DFT results

1. HfZrO4 in Pc, F on O's site next to Y on Zr's site, polar orthorhombic phase, Hf and Zr in alternate (001) planes, charge +1, spin 1/2, on the O site with 1 Hf and 2 Zr at a mean 2.11 Å, about C1 symmetry, nucleus: Y with 1 F at 2.20 Å and 6 O at 2.20 to 2.37 Å, part of the defect, 2.37 Å from the atom with the most spin: HSE06 hybrid DFT (remark: a lower, rearranged state exists; the isotropic part lacks core polarization) principal ⁸⁹Y hyperfine value (smallest in size) 0.54 MHz, principal ⁸⁹Y hyperfine value (middle in size) 2.12 MHz, principal ⁸⁹Y hyperfine value (largest in size) 2.23 MHz